PBEsol with spin–orbit coupling run on BaPtGe [P213, no. 198] finished: ω_p = 2.2 eV, Fermi velocity v_F (rms) = 0.47 ×10⁶ m/s, ħω_ln = 11 meV, coupling-weighted RMS phonon energy = 14 meV, Eliashberg function moment 2∫ω α²F(ω) dω = 40 meV², energy below which phonons contribute 50% of the EPC constant λ = 11 meV
DFT-r2SCAN run on Cu2CdSiTe2S2 [C2, no. 5] finished: 46 component of the elastic stiffness tensor in Voigt notation = 1.2 GPa
DFT-r2SCAN run on Ba3PtAl10O20 [C2/m, no. 12] finished: root-mean-square displacement of Ba along one axis at 0 K = 0.038 Å, root-mean-square displacement of Pt along one axis at 0 K = 0.025 Å, root-mean-square displacement of Al along one axis at 0 K = 0.043 Å, root-mean-square displacement of O along one axis at 0 K = 0.055 Å
DFT-r2SCAN run on Na3SbO4 [P2/c, no. 13] finished: electronic dielectric constant = 3.01, ε_0 − ε_∞ = 7.02, RI = 1.74, birefringence magnitude = 0.128, sub-bandgap reflectance = 0.072, α_e = 9.29 Å³ per formula unit